Computed values

formula; space group; functional; average volume per atom [Å³/atom]
BaEu4Y4; I4/mmm; DFT-PBEsol; 35